First-principles data

With PBEsol, we obtain for tetragonal BaPt2As2 [I4/mmm] a (ρλ)_c of 17.96 10⁻¹⁶ Ω m², a polycrystalline Poisson's ratio ν (Hill average) of 0.315, a longitudinal wave velocity of the polycrystalline aggregate of 3.805 km/s, an aggregate shear-wave velocity V_S of 1.978 km/s and a Debye temperature (elastic) of 239.2 K.
With r²SCAN+SOC, we obtain for hexagonal AlRh6Si4 [P-6m2] a volume per atom of 13.9 Å³/atom.
With rSCAN, we obtain for hexagonal WP (tungsten phosphide) [P63/mmc] (starting from the NiAs-type structure) (remark: doubtful: it includes the strain energy of another functional's geometry) an E − E(Pnma) of 38.71 meV atom⁻¹.
Calculations on tetragonal InGa4P3As2 [I-4m2] with LDA yield a ΔE_f of -0.33 eV per atom.
With HSE06, we obtain for trigonal In4B2As3Sb3 [P3m1] a theoretical band gap of 0.00 eV.
Calculations on hexagonal WTaCu2 [P-6m2] with HSE06 yield a volume per atom of 14.8 Å³/atom.
Calculations on orthorhombic ScTiB4 [Immm] with LDA (remark: doubtful: it includes the strain energy of another functional's geometry) yield a ΔE_f of -1.00 eV per atom.
With PBEsol, we obtain for cubic Ni2Al3In [Pn-3m] a bulk modulus of 114 GPa.
Calculations on rhombohedral Sr4OSe3 [R-3m] with optPBE-vdW yield a hole effective mass m_h* harmonically averaged over directions of 0.497 m₀.
Calculations on Ni6AgSb [P-6m2] with PBEsol yield a softest optical mode frequency at q = 0 (negative if unstable) of 92.37 cm⁻¹.
Calculations on orthorhombic TaMoSi [Cmcm] with PBEsol (remark: without LO-TO splitting) yield a highest optical phonon frequency at Γ of 461 cm⁻¹.
Calculations on cubic YScF6 [Fm-3m] with PET-MAD-S 1.6+D3(BJ) (machine-learned potential) yield a softest optical mode frequency at q = 0 (negative if unstable) of -47.28 cm⁻¹.